{"formula": "cubic metallic rhodium", "sg": "Fm-3m", "case": "freestanding nanowire (growth direction [100], diameter 0.43 nm), 4 atoms per repeat", "xc": "RPBE on rescaled r2SCAN geometries", "maximum magnetic moment per atomic site [Bohr magnetons]": 1.24, "summed site magnetic moments Σm_i per 4-atom cell [Bohr magnetons]": 4.96}